- clean (0001) surface of hexagonal La₂O₃, surface O atom (bonded to 4 La; 1.0 Å below the adsorbate-free surface's top heavy atom) beside reacted Si2H6 (split into SiH3 (on O) and SiH3 (on La)), at a coverage of 0.83/nm²: PBEsol ΔSCF on r2SCAN+rVV10 geometries (remark: its lab check passed, but had no case like this; the substrate's O line converged slowly; other products may be lower; a little less sure, as it converged slowly) O 1s core-level shift with respect to the substrate line -0.18 eV